{"compound": "HfSiO₄", "space_group": "I4₁/amd, tetragonal", "system": "Y–N complex (Y_Hf–N_O), charge 0, spin 1, about Cs symmetry, nucleus: Hf with 7 O at 2.04 to 2.30 Å and 1 N at 2.23 Å, 2.23 Å from the atom with the most spin", "method": "DD-PBE0 on HSE06 geometries", "remark": "the isotropic part lacks core polarization", "isotropic hyperfine coupling constant of ¹⁷⁷Hf [MHz]": -16.1, "axial part (A∥ − A_iso)/2 of the ¹⁷⁷Hf hyperfine tensor [MHz]": -0.74}
{"compound": "monoclinic HfO₂", "space_group": "P2₁/c, monoclinic", "system": "N–Ba complex (N_O–Ba_Hf), charge +2, spin 1/2, on the O site with 3 Hf at a mean 2.08 Å, about C1 symmetry, nucleus: Hf with 6 O at 2.00 to 2.22 Å, 3.26 Å from the atom with the most spin", "method": "HSE06 hybrid DFT", "remark": "the isotropic part lacks core polarization", "isotropic hyperfine coupling constant of ¹⁷⁷Hf [MHz]": 6.32, "axial part (A∥ − A_iso)/2 of the ¹⁷⁷Hf hyperfine tensor [MHz]": 1.28}
{"compound": "ordered Hf₀.₅Zr₀.₅O₂", "space_group": "Pc, monoclinic", "system": "Y–Ga complex (Y_Hf–Ga_Hf), polar orthorhombic phase, Hf and Zr in alternate (001) planes, charge -1, spin 1/2, about C1 symmetry, nucleus: Hf with 7 O at 2.05 to 2.24 Å, 3.64 Å from the atom with the most spin", "method": "DD-PBE0 on HSE06 geometries", "remark": "a lower, rearranged state exists; the isotropic part lacks core polarization", "isotropic hyperfine coupling constant of ¹⁷⁷Hf [MHz]": -8.78, "axial part (A∥ − A_iso)/2 of the ¹⁷⁷Hf hyperfine tensor [MHz]": 0.30}
{"compound": "β-Si₃N₄", "system": "Hf–B complex (Hf_Si–B_Si), charge 0, spin 1/2, about Cs symmetry, nucleus: Hf with 5 N at 1.97 to 2.62 Å, part of the defect, 2.04 Å from the atom with the most spin", "method": "PBEsol on HSE06 geometries", "remark": "the isotropic part lacks core polarization", "isotropic hyperfine coupling constant of ¹⁷⁷Hf [MHz]": -18.1, "axial part (A∥ − A_iso)/2 of the ¹⁷⁷Hf hyperfine tensor [MHz]": 3.88}
{"compound": "alpha-quartz SiO2", "space_group": "P3221", "system": "Hf on Si's site next to Mg on Si's site, charge -1, spin 1/2, about C1 symmetry, nucleus: Hf with 5 O at 1.92 to 2.39 Å, part of the defect, 2.01 Å from the atom with the most spin", "method": "HSE06 hybrid DFT", "remark": "HSE06, which gave the structure, may spread the hole too far; the isotropic part lacks core polarization", "isotropic hyperfine coupling constant of ¹⁷⁷Hf [MHz]": -18.0, "axial part (A∥ − A_iso)/2 of the ¹⁷⁷Hf hyperfine tensor [MHz]": 5.78}